DFT results

We ran DFT (r2SCAN) on monoclinic SrS4O13 (#15) and found that its electrons per atom (filled shells, S 3p) is 1.3, its band centre from the valence band top (filled shells, S 3p) is -6.17 eV, its electrons per atom (filled shells, O 2p) is 4.7 and its band centre from the valence band top (filled shells, O 2p) is -3.01 eV.
When Au13Ga5 (Pm) is calculated with DFT (r2SCAN), the electrons per atom (filled shells, Au 5d) is 9.7, the band centre from the Fermi level (filled shells, Au 5d) is -4.86 eV, the electrons per atom (filled shells, Ga 4s) is 1.3, the band centre from the Fermi level (filled shells, Ga 4s) is -6.93 eV, the electrons per atom (filled shells, Ga 4p) is 2.4 and the band centre from the Fermi level (filled shells, Ga 4p) is -4.60 eV.
We ran DFT (r2SCAN) on tetragonal BaPdZnGa2 (#119) and found that its electrons per atom (filled shells, Ba 5p) is 5.9, its band centre from the Fermi level (filled shells, Ba 5p) is -13.53 eV, its electrons per atom (filled shells, Pd 4d) is 9.4, its band centre from the Fermi level (filled shells, Pd 4d) is -3.11 eV, its electrons per atom (filled shells, Zn 3d) is 10 and its band centre from the Fermi level (filled shells, Zn 3d) is -7.44 eV.
We ran DFT (r2SCAN) on orthorhombic NiAu5 (#65) and found that its electrons per atom (filled shells, Ni 3d) is 8.9, its band centre from the Fermi level (filled shells, Ni 3d) is -1.06 eV, its electrons per atom (filled shells, Au 5d) is 9.8 and its band centre from the Fermi level (filled shells, Au 5d) is -4.42 eV.
When monoclinic Sc2Nb4Zn3C3 (#15) is calculated with DFT (r2SCAN), the electrons per atom (filled shells, C 2p) is 3.2 and the band centre from the Fermi level (filled shells, C 2p) is -3.91 eV.
We ran DFT (r2SCAN) on trigonal HfRu3Ga2 (#164) and found that its electrons per atom (filled shells, Ga 4p) is 2.1 and its band centre from the Fermi level (filled shells, Ga 4p) is -3.41 eV.
When Mg5ZrZn6 (Cmmm) is calculated with DFT (r2SCAN), the electrons per atom (filled shells, Zr 4d) is 4.1, the band centre from the Fermi level (filled shells, Zr 4d) is -1.81 eV, the electrons per atom (filled shells, Zn 3d) is 10 and the band centre from the Fermi level (filled shells, Zn 3d) is -7.57 eV.
We ran DFT (r2SCAN) on Ba2HoCu4O8 (Cmmm) and found that its electrons per atom (filled shells, O 2p) is 5.1 and its band centre from the Fermi level (filled shells, O 2p) is -3.20 eV.
We ran DFT (r2SCAN) on cubic LaPt4Au (#216) and found that its electrons per atom (filled shells, Au 5d) is 9.7 and its band centre from the Fermi level (filled shells, Au 5d) is -3.51 eV.
We ran r2SCAN+rVV10 on monoclinic RhPtBi4 (#14) and found that its electrons per atom (filled shells, Bi 6p) is 3.1 and its band centre from the Fermi level (filled shells, Bi 6p) is -2.82 eV.
When orthorhombic La6RuAu5 (#71) is calculated with DFT (r2SCAN), the electrons per atom (filled shells, Au 5d) is 9.6 and the band centre from the Fermi level (filled shells, Au 5d) is -4.87 eV.
We ran DFT (r2SCAN) on MnCo (Imma) and found that its electrons per atom (filled shells, Mn 3d) is 5.7, its band centre from the Fermi level (filled shells, Mn 3d) is -2.12 eV, its electrons per atom (filled shells, Co 3d) is 7.8 and its band centre from the Fermi level (filled shells, Co 3d) is -2.19 eV.
When monoclinic NaCr3O8 (#12) is calculated with r2SCAN+U, the electrons per atom (filled shells, Cr 3d) is 3.9, the band centre from the valence band top (filled shells, Cr 3d) is -3.80 eV, the electrons per atom (filled shells, O 2p) is 4.7 and the band centre from the valence band top (filled shells, O 2p) is -2.99 eV.
When orthorhombic ScZn2Sn2 (#63) is calculated with DFT (r2SCAN), the electrons per atom (filled shells, Sc 3d) is 2.1, the band centre from the Fermi level (filled shells, Sc 3d) is -1.96 eV, the electrons per atom (filled shells, Zn 3d) is 10, the band centre from the Fermi level (filled shells, Zn 3d) is -7.99 eV, the electrons per atom (filled shells, Sn 5s) is 1.5 and the band centre from the Fermi level (filled shells, Sn 5s) is -7.57 eV.
When C32H26CrN6S8 (P-1) is calculated with r2SCAN+rVV10, the electrons per atom (filled shells, C 2p) is 2.6, the band centre from the valence band top (filled shells, C 2p) is -5.76 eV, the electrons per atom (filled shells, S 3p) is 4.0 and the band centre from the valence band top (filled shells, S 3p) is -3.74 eV.
We ran DFT (r2SCAN) on K2NaNpO5 (Immm) and found that its electrons per atom (filled shells, O 2p) is 4.6 and its band centre from the valence band top (filled shells, O 2p) is -2.13 eV.